First-principles data

crystal & symmetry & case & functional & result \\
\hline
Cd2MgS2Se & P3m1, #156 & - & HSE06@PBE & calculated direct gap E_g,dir 1.948 eV \\
GeSiN2O & P2_1, #4 & (001) in-plane biaxial strain of +2.4%, no out-of-plane cell relaxation & PBE & reciprocal of the direction-averaged inverse hole effective mass 4.290 m₀; energy difference ΔE with respect to the unstrained lattice 12.55 meV atom⁻¹; average in-plane stress (tensile positive) 6.247 GPa \\